r²SCAN gives Ge_Ir substitutional defect in amorphous Ir45Ta55 (sample mean, one value per site) (remark: not checked against measurements; a learned potential made the glass; only 2 sites gave a value; sites were chosen for an easy hop of the host's atom) a solute–vacancy binding energy for an adjacent Ir vacancy (positive = attraction) of 0.14 eV and a vacancy exchange barrier with a neighboring Ir vacancy of 0.64 eV.